Calculations on CaLa2Pt9 in R-3m, rhombohedral with r2SCAN meta-GGA yield a mean ε2 over 800–2500 nm (interband only, no Drude term) of 42. With r2SCAN meta-GGA, we obtain for TiNbIrPt in Pmmm, orthorhombic a CIE L* of 81, a colour parameter a* of -1, a CIELAB b* (+ yellow, − blue) of 2 and a CIELAB chroma C* of 2. With r2SCAN meta-GGA, we obtain for Ce2Sc2Si2O in I4/mmm, tetragonal a number of electrons in occupied 5d states per Ce atom of 2.1, an occupied Ce 5d band center relative to the Fermi level of -2.07 eV, a number of electrons in occupied 4f states per Ce atom of 1.1, an occupied Ce 4f band center relative to the Fermi level of -0.37 eV, a number of electrons in occupied 3d states per Sc atom of 1.7 and an occupied Sc 3d band center relative to the Fermi level of -2.99 eV. Calculations on CoRhPt2 in P4/mmm, tetragonal with r2SCAN meta-GGA yield a calculated band gap in the presence of spin-orbit coupling of 0.00 eV. Calculations on BiSbTeO6 in P-31c, trigonal with r2SCAN meta-GGA yield a bulk modulus K of 130 GPa. Calculations on C30H40N2O2S4 in P-1, triclinic with r²SCAN+SOC yield a valence-band spin splitting of 0.00 meV, a valence-band spin-splitting coefficient α of 0.00 eV Å, a conduction-electron spin splitting of 0.00 meV and a CB spin-splitting coefficient α of 0.00 eV Å. Calculations on TaMo4Si3 in I4/mcm, tetragonal with r2SCAN meta-GGA yield a resistivity × MFP, worst axis of 21.8 ×10⁻¹⁶ Ω m². Calculations on Sr6AsP2 in Pnnm, orthorhombic with r²SCAN+rVV10 yield a number of electrons in occupied 4s states per As atom of 1.8, an occupied As 4s band center relative to the Fermi level of -10.18 eV, a number of electrons in occupied 4p states per As atom of 5.0, an occupied As 4p band center relative to the Fermi level of -2.08 eV, a number of electrons in occupied 3p states per P atom of 5.0 and an occupied P 3p band center relative to the Fermi level of -2.17 eV. With r2SCAN meta-GGA, we obtain for SrPtGa3 in I4mm, tetragonal (remark: metallic, and in good metals electrons carry most of the heat) an electronic thermal conductivity from the Wiedemann–Franz law at 300 K of 40 W/mK, a bulk/shear modulus ratio of 2.34, a longitudinal sound velocity vL of 3.91 km/s, a shear sound velocity of 2.04 km/s, a mean sound speed of 2.28 km/s, a ΘD of 248 K and a theoretical minimum κL of 0.59 W/mK. With r2SCAN meta-GGA, we obtain for Ga3O3N in Pm, monoclinic an E_form of -1.61 eV atom⁻¹. With r2SCAN meta-GGA, we obtain for UIr2Zn20 in Fd-3m, cubic a magnetization of 0.084 T and a spin polarization of the density of states at the Fermi level of 22 %. With r²SCAN+rVV10, we obtain for GdInPo2 in R-3m, rhombohedral an electron effective mass for density of states calculations of 1.6 m0, an electron effective density of states (Nc) at 300 K of 5.3e+19 cm^-3, a spacing of the two lowest conduction bands in the spin channel of the CBM of 0.09 eV, a hole mass of 0.21 m0, a density of states effective mass of holes of 0.22 m0 and an effective valence band density of states (300 K) of 2.6e+18 cm^-3.